the rhombohedral Mo6PbSe6S2 (10-11) surface (space group No. 148) was studied in learned potential, on a structure that it relaxed and DFT didn't, where its MLIP adsorption energy of H (MLIP-relaxed structure, no DFT relaxation) equals 0.12 eV.
the orthorhombic Al2NiY6 (100) surface (space group No. 71) was studied in learned potential, on a structure that it relaxed and DFT didn't, where its MLIP adsorption energy of H (MLIP-relaxed structure, no DFT relaxation) equals -1.21 eV.